Calculated properties

crystal  symmetry  system  theory  strain perpendicular to the (0001) plane [%]
Ge₂SbGaTe₅  P3m1  -1.5% biaxial strain in the (0001) plane  rev-vdW-DF2  1.633
ordered Ga₀.₅Al₀.₅N  P3m1  +3% biaxial strain in the (0001) plane  DFT-PBEsol  -1.571
HfSiC₂  R3m  -1% biaxial strain in the (0001) plane  DFT-PBEsol  0.533
Zn₆S₃SeTe₂  P3m1  +0.8% biaxial strain in the (0001) plane  DFT-PBEsol  -0.436
B₅N₄P  R3m  -3% biaxial strain in the (0001) plane  DFT-PBE  1.535
Hf₄Al₂CN  P3̄m1  -2.4% biaxial strain in the (0001) plane  DFT-PBE  1.811
W₂MoO₉  P3̄m1  +1.2% biaxial strain in the (0001) plane  DFT-PBE  -1.378
ordered W₀.₅Mo₀.₅STe  P3m1  -3% biaxial strain in the (0001) plane  PBE+D3(BJ)  1.149
NiAs2O6  P-31m  +1% biaxial strain in the (0001) plane  DFT-PBE  -0.643
Sn₃SiGe₅C₉  P31m  -2% biaxial strain in the (0001) plane  DFT-PBEsol  0.633
GaAlO₃  R3c  -0.75% biaxial strain in the (0001) plane  DFT-PBEsol  0.475
ordered In₀.₂₅Ga₀.₇₅BO₃  R32  -1.6% biaxial strain in the (0001) plane  DFT-PBE  1.297
SrCa₂F₆  P3̄m1  -3.6% biaxial strain in the (0001) plane  DFT-PBEsol  3.771
VMoS₂Se₂  P3m1  +0.75% biaxial strain in the (0001) plane  PBE+D3(BJ)  -0.327
InN  -  -0.75% biaxial strain in the (0001) plane  DFT-PBEsol  0.590
Hg6S2Se3Te  P3m1  -1% biaxial strain in the (0001) plane  DFT-r2SCAN  0.878
Ge3C2S2  P3  +2% biaxial strain in the (0001) plane  DFT-r2SCAN  -0.123
ordered Mg₀.₅Zn₀.₅SnO₃  R3  -1% biaxial strain in the (0001) plane  DFT-PBEsol  0.858
trigonal PtBi₂  P31m  +2.4% biaxial strain in the (0001) plane  DFT-PBE  -2.790
ordered WSe₁.₂₅Te₀.₇₅  P3m1  -0.75% biaxial strain in the (0001) plane  PBE+D3(BJ)  0.310
ZnSiN₂  R3m  -0.8% biaxial strain in the (0001) plane  DFT-PBE  0.388
Cd₃HgZn₂Se₆  P3m1  +0.75% biaxial strain in the (0001) plane  DFT-PBE  -0.527
Janus SnSSe  P3m1  +0.8% biaxial strain in the (0001) plane  PBE+D3(BJ)  -0.822
InVTe3  P3m1  +1% biaxial strain in the (0001) plane  PBE+D3(BJ)  -0.665